Calculated properties

gaseous SnMe3Et, name: ethyltrimethyltin | binary-encounter-Bethe (BEB) theory on G0W0 levels//ωB97X-D3(BJ) (remark: not checked against measurements) | σ_ion (total, electron impact, 10 eV) 0.0712 Å² | σ_ion (total, electron impact, 12 eV) 0.982 Å² | σ_ion (total, electron impact, 15 eV) 3.13 Å² | σ_ion (total, electron impact, 20 eV) 8.14 Å² | σ_ion (total, electron impact, 30 eV) 14.9 Å² | σ_ion (total, electron impact, 50 eV) 19.8 Å²
gaseous nPrNH2, name: propylamine | binary-encounter-Bethe (BEB) theory on G0W0 levels//ωB97X-D3(BJ) (remark: not checked against measurements) | σ_ion (total, electron impact, 10 eV) 0.0524 Å² | σ_ion (total, electron impact, 12 eV) 0.295 Å² | σ_ion (total, electron impact, 15 eV) 1.31 Å² | σ_ion (total, electron impact, 20 eV) 3.84 Å² | σ_ion (total, electron impact, 30 eV) 7.72 Å² | σ_ion (total, electron impact, 50 eV) 10.9 Å²
gaseous 1,3-C4H6, name: 1,3-butadiene | binary-encounter-Bethe (BEB) theory on G0W0 levels//ωB97X-D3(BJ) (remark: not checked against measurements) | σ_ion (total, electron impact, 10 eV) 0.138 Å² | σ_ion (total, electron impact, 12 eV) 0.501 Å² | σ_ion (total, electron impact, 15 eV) 1.54 Å² | σ_ion (total, electron impact, 20 eV) 3.74 Å² | σ_ion (total, electron impact, 30 eV) 7.12 Å² | σ_ion (total, electron impact, 50 eV) 9.81 Å²
gaseous GePhCl3, name: trichloro(phenyl)germane | binary-encounter-Bethe (BEB) theory on G0W0 levels//ωB97X-D3(BJ) (remark: not checked against measurements) | σ_ion (total, electron impact, 10 eV) 0.0397 Å² | σ_ion (total, electron impact, 12 eV) 0.745 Å² | σ_ion (total, electron impact, 15 eV) 3.85 Å² | σ_ion (total, electron impact, 20 eV) 10.0 Å² | σ_ion (total, electron impact, 30 eV) 18.6 Å² | σ_ion (total, electron impact, 50 eV) 25.4 Å²